First-principles data

With r²SCAN+rVV10 on rescaled rev-vdW-DF2 geometries, we obtain for the Si-terminated (021) surface of C49-TiSi2 containing one Ag-on-Ti point defect at a depth of 4.5 Å (axes a < c < b) (remark: the same calculation in rev-vdW-DF2 missed its lab check on pure metals; the real surface would probably be partly covered by its own adatoms) a formation energy of substitutional Ag on the Ti site (referenced to the elemental solids) of 4.48 eV.